Simulation summary

Within PET-OMat-S (machine-learned potential), V2NbTa2C5 in I4/mmm is found to have an E_form of -0.51 eV/atom.
Within HSE06, ordered In2S1.5Se1.5 in C2 is found to have an E_form of -0.60 eV/atom.
ordered MoS0.6Se1.4 in Cm was studied in MS0 (remark: doubtful: it includes the strain energy of another functional's geometry), where its E_form equals -0.69 eV/atom.
Within MACE-MPA-0 (machine-learned potential), CoSeS in P213 is found to have an E_form of -0.31 eV/atom.